## β-Ga2O3:V (C2/m) with [V] = 1.6×10²¹ cm⁻³ (4.17% of the Ga sites), neutral impurity under periodic boundary conditions, site surrounded by 6 O, site-symmetry group m (Cs), cell held at the undoped r2SCAN lattice, without spin-orbit coupling
r²SCAN results
remark: not checked against measurements
computed mean position of the majority-spin V d level in the band gap with respect to the valence band top: 2.16 eV
computed bottom of the majority-spin V d level in the gap, above the valence band edge: 2.01 eV
computed E_top of the majority-spin V d gap level − E_VBM: 2.33 eV
fractional occupation of the majority-spin V d level within the gap: 100 %
share on V of the majority-spin V d level in the gap: 86 %

## MgZnO2 (Pmc21) with Nb on 12.5% of the Mg sites (2.6×10²¹ cm⁻³), ordered alloy, periodic array of neutral dopants, at the undoped r2SCAN lattice, no spin-orbit coupling
TASK on r2SCAN geometries results
remark: not checked against measurements
v_doped/v_undoped (band velocity at the Fermi surface, supercell folding corrected): 0.98
unfolded-band spectral weight at kF: 95 %
Nb character of the band at the Fermi surface: 3.7 %
replaced-atom character of the undoped band at the Fermi surface: 0.8 %

## titanium (P63/mmc, No. 194), free-standing 0.78 nm diameter [10-10] nanowire, 14 atoms/cell
PBEsol on rescaled r2SCAN geometries results
remark: not checked against measurements; partly reconstructed from the ideal cut
per-atom excess energy E_exc vs. bulk (0 K): 1.111 eV atom⁻¹
excess energy per unit nominal surface area at 0 K: 2.05 J m⁻²

## reaction Rh(acac)(cod)* → Rh(CH3C(O)CHC(CH2)O)(cod)* + H* on Rh(100), acac: acetylacetonate, cod: 1,5-cyclooctadiene
optB88-vdW//rev-vdW-DF2 results
remark: the same calculation in rev-vdW-DF2 missed its lab check
Ea from the adsorbed reactant: 0.64 eV
transition-state energy referenced to the vapour-phase reactant: -2.59 eV

## interstitial F at the Σ3 (112)[1-10] symmetric tilt grain boundary in L12 Al3Sc, 0.61 solute atoms per nm²
r²SCAN results
shortest fluorine-aluminum distance: 1.91 Å
shortest fluorine-scandium distance: 2.19 Å
Bader charge on the fluorine solute: -1.05 e
dilation normal to the GB plane relative to the clean GB: 0.07 Å

## substrate-free ZrO2 film 6 cation layers thick, cut parallel to the (001) plane of the monoclinic P21/c crystal, 2×1 cell with bare faces: 2 Sm substituted for Zr, 1 V_O, 54 Å² cell, dopant layer = 2nd cation layer from the surface
one-shot HSE06 on r2SCAN+rVV10 orbitals and geometries results
remark: not checked against measurements; includes a lasting rearrangement of the host; the k-mesh can miss a band edge; 4f levels left out
vacuum level on the side nearer the dopants minus the valence band edge energy: 8.34 eV
IE (face away from the dopants): 8.87 eV
depth of the conduction band minimum below the vacuum level of the face near the dopants: 2.97 eV
electron affinity χ on the far side of the film: 3.50 eV
computed VBM–CBM gap (counting any surface states): 5.37 eV

## H at an interstitial site in amorphous In-Sn oxide (In:Sn = 9:1 at. ratio)
HSE06 (relaxed in HSE06) results
remark: a learned potential made the glass; probably too shallow; leaves out levels buried in the valence band
standard deviation among sites of the filled Kohn-Sham level of hydrogen, charge state -1: 0.21 eV

## baddeleyite (zirconium(IV) oxide), complex formed by a niobium atom occupying a zirconium lattice site and a scandium atom occupying a zirconium lattice site, charge -1, spin 1/2, about C1 symmetry, nucleus: Nb with 7 O at 1.96 to 2.31 Å, part of the defect and with the most spin
PBEsol on HSE06 geometries results
Voronoi spin population of the atom: 0.648 electrons

## (2×2)-O_fcc/Ir(111) at θ_O = 0.25, W atom (bonded to O and 4 Cl, and to O of the surface) of intact adsorbed WOCl4, adsorption density 0.98 nm⁻²
RPBE ΔSCF on r2SCAN+rVV10 geometries results
remark: its lab check passed, but had no case like this; partly dissociated, with a bond stretched by over 18%; its calibration, in a metal, may not carry over; at best metastable, as a reacted form is lower; a bond of the surface opens; less sure for a transition metal in a compound
BE(W 4f7/2) relative to the Fermi edge with single-line experimental calibration: 33.36 eV

## WC (P-6m2), interstitial He, under 1 bar of He, if no compound forms
r²SCAN results
remark: not checked against measurements
log10 of the helium solubility (atoms per host atom) at 100 °C: -79.7
log10 of the helium solubility (atoms per host atom) at 400 °C: -47.1
log10 of the helium solubility (atoms per host atom) at 800 °C: -32.1

## HfO2 (Pca21), interstitial Fe
r²SCAN results
nearest-neighbour distance dNN of Fe (neighbour: O), charge +5: 1.81 Å
nearest-neighbour distance dNN of Fe (neighbour: O), charge +4: 1.82 Å
nearest-neighbour distance dNN of Fe (neighbour: O), charge +3: 1.85 Å
nearest-neighbour distance dNN of Fe (neighbour: O), charge +2: 1.91 Å
nearest-neighbour distance dNN of Fe (neighbour: O), charge +1: 1.91 Å
nearest-neighbour distance dNN of Fe (neighbour: O), charge -1: 1.93 Å

## amorphous Ta2O5 with 4.7 OH groups/nm², C atom (bonded to 3 H and Si; one of 3 alike) of intact adsorbed SiMe3(NMe2), adsorption density 0.79 nm⁻²
r2SCAN ΔSCF on r2SCAN+rVV10 geometries results
remark: its lab check passed, but had no case like this; one small patch, and a learned potential made the glass; the surface is metastable, as it has a lower form; at best metastable, as a reacted form is lower
C 1s binding energy (referenced to the vacuum level of the adsorbate-free surface, calibrated to one measured line): 288.74 eV

## carbon-doped oxide (SiCOH) with one CH3 for every three Si (amorphous Si30C10O55H30 model), reaction Si-CH3 + HBr → Si-Br + CH4 of one molecule with one Si-CH3 bond, attack on Si bonded to 3 O and 1 C, cleaving one 1.83 Å bond to C that carries 3 H and 1 Si, at 110°, 110° and 112° to that bond, site chosen for low TS energy
r2SCAN+rVV10 results
remark: this method missed its lab check on reaction energies; the glass is a bond-switching model
energy change on reaction (starting from the free gas and the empty glass, by-product lost to the gas phase, negative if energetically favoured): -0.92 eV

## first transition state of Hf-O bond breaking in the wet etching of HfO2 by aqueous HF2⁻ (cluster model Hf(OH)3-OHf(OH)3), 4 further explicit waters, etchant at 1 mol/L, a path on which the metal first binds the new group; at this point: Hf-F forms
B3LYP-D4/C-PCM results
Hf-O bond distance (bond to the leaving group): 2.147 Å
modulus of the imaginary frequency ωi: 112 1/cm
length of the forming Hf–F bond: 2.884 Å
entering group–reaction centre–leaving group angle: 72 deg

## AlN (hexagonal, P63mc) with 6.25% Si occupancy on the Al site (3.0×10²¹ cm⁻³), without spin-orbit coupling, r2SCAN cell size and shape kept as before doping, periodically spaced neutral dopants, local point group 3m
TASK on r2SCAN geometries results
remark: not checked against measurements; another form is close in energy, and other methods may prefer it; its carriers are neither clearly free nor bound
VBM shift upon doping, with host-core alignment: -0.054 eV
valence-band-edge spectral weight after doping: 95 %
proportion of the VBM wavefunction residing on Si: 0.8 %

## the reaction CN* → C* + N* on Co/Si-terminated CoSi2(110)
harmonic transition-state theory on optB88-vdW//rev-vdW-DF2 results
remark: the same calculation in rev-vdW-DF2 missed its lab check on barriers
log10 of the forward rate constant in s⁻¹ at 200 °C: -0.5
log10 of the forward rate constant in s⁻¹ at 300 °C: 1.8
log10 of the forward rate constant in s⁻¹ at 400 °C: 3.4
300 °C reverse rate constant per site at unit coverages, log10(k/s⁻¹): 4.1